DFT results

[HSE06-D3(BJ)//r²SCAN+rVV10] amorphous SiO2 with 4.1 OH per nm², reaction O-H* + Si(nPr)Cl3 → O-Si(nPr)Cl2* + HCl (first ligand exchange), 1.45 nm² cell (remark: r2SCAN+rVV10 missed its lab check on barriers; a higher saddle may lie on the way; one patch of a glass that a learned potential made): activation barrier (from the adsorbed state) = 1.42 eV, transition-state energy (relative to the separated reactants) = 0.47 eV, reverse barrier (from the adsorbed products) = 1.22 eV, overall barrier (largest rise from any state to a later one, desorption included) = 1.42 eV